DFT results

r²SCAN+rVV10 gives one HF molecule on free-standing monolayer h-BN with a four-atom hole (one N and its three neighbours) whose 6 rim atoms each carry one H (in its physisorption well) a fluorine-hydrogen bond length in the molecule of 0.971 Å, a maximal single-atom displacement in the host sheet of 0.30 Å and a total spin magnetic moment of 0.00 μ_B.